rev-vdW-DF2 predicts that Br₃F (Cmc2₁) (external pressure of 4 GPa) has a cell volume per atom of 22.5 Å^3/atom.
BEEF-vdW predicts that PbGaKS₄ (I4̄) has a calculated minimum direct band gap of 1.620 eV.
r²SCAN gives Ni₅Ge (C2/m) a ΔH_f of -0.13 eV atom⁻¹.
r²SCAN gives Zn₃Cu₂Ni₃ (Immm) (under biaxial strain of +1.5% in the (001) plane) a density of states within about 0.2 eV of the Fermi energy of 0.363 states/eV per atom, a strain energy E_s of 5.290 meV atom⁻¹ and a mean biaxial stress (tension positive) of 4.678 GPa.